According to GGA-PBEsol, ZrMgNa2Te4 (No. 10) has a ΔHf of -0.9 eV per atom.
At the DFT-LDA level, NbWC2 (No. 25) shows an atomic volume of 11 Å³/atom.